Crystal & Space group & System & Theory & Remark & Result \\
\hline
OsAl & Pm-3m & zinc-on-osmium substitution (Zn_Os), chemical potentials bounded by the elemental phases or spontaneous vacancy formation, competing compounds not considered & RPBE on r2SCAN geometries & not checked against measurements & Zn impurity formation energy in the Os-rich limit, referenced to bulk Zn 0.38 eV; Zn impurity formation energy in the Al-rich limit, referenced to bulk Zn -0.34 eV \\
CuAl2 & I4/mcm & niobium-on-aluminum substitution (Nb_Al), chemical potentials bounded by the elemental phases or spontaneous vacancy formation, competing compounds not considered & r2SCAN meta-GGA & not checked against measurements & Nb impurity formation energy in the Cu-rich limit, referenced to bulk Nb -0.16 eV; Nb impurity formation energy in the Al-rich limit, referenced to bulk Nb 0.08 eV \\